[GGA-PBEsol] ZrHf4C5 (No. 139) (remark: without LO-TO splitting): top zone-centre optical mode = 608 cm^-1
[GGA-PBEsol] TaMnRuGa (F-43m): density of states within about 0.2 eV of the Fermi energy = 0.842 states/eV per atom, mean Fermi speed = 2.093 10⁵ m/s, spin polarisation near the Fermi level = -81.12 %, isotropic shear modulus μ (Hill approximation) = 106.8 GPa, E_VRH = 279.4 GPa, stiffness matrix element C11 = 348.5 GPa